Calculated properties

RbLiBrCl [#63] by r²SCAN+rVV10 → principal EFG component Vzz at the Rb site -0.29 ×10²¹ V/m², asymmetry parameter of the electric field gradient at Rb 0.09, magnitude of CQ(Rb) 0.948 MHz, highest-frequency Rb NQR line 0.475 MHz, principal EFG component Vzz at the Li site -0.007 ×10²¹ V/m², asymmetry parameter of the electric field gradient at Li 0.32
Sr2Pt3AgZn4 [P-4m2] by r2SCAN meta-GGA → principal EFG component Vzz at the Sr site -1.79 ×10²¹ V/m², asymmetry parameter of the electric field gradient at Sr 0.89, magnitude of CQ(Sr) 13.2 MHz, highest-frequency Sr NQR line 2.05 MHz, principal EFG component Vzz at the Ag site 11.5 ×10²¹ V/m², asymmetry parameter of the electric field gradient at Ag 0.00
Ca2CrVO7 [#8] by r²SCAN+U → principal EFG component Vzz at the Ca site 2.52 ×10²¹ V/m², asymmetry parameter of the electric field gradient at Ca 0.85, magnitude of CQ(Ca) 2.49 MHz, highest-frequency Ca NQR line 0.492 MHz, principal EFG component Vzz at the Cr site 7.85 ×10²¹ V/m², asymmetry parameter of the electric field gradient at Cr 0.58
RbYCu2Sb2 [P-3m1] by r²SCAN+rVV10 → principal EFG component Vzz at the Cu site 5.90 ×10²¹ V/m², asymmetry parameter of the electric field gradient at Cu 0.00, magnitude of CQ(Cu) 31.4 MHz, highest-frequency Cu NQR line 15.7 MHz, principal EFG component Vzz at the Sb site -8.47 ×10²¹ V/m², asymmetry parameter of the electric field gradient at Sb 0.00